Simulation summary

According to TASK, interstitial O atom in the vicinity of the a-Al₂O₃/a-InGaZnO₄ interface (on the a-Al₂O₃ side, 0.9 Å from interface 2, bonds: 2 O at charge +2, 3 Al at charge -2) (remark: one site in one model; one charge is only metastable; the glass itself may hold the carrier; its depth differs with its charge; the same calculation in HSE06 missed its lab check) has a defect level (+2/+1) above E_V of a-InGaZnO₄ of -0.92 eV.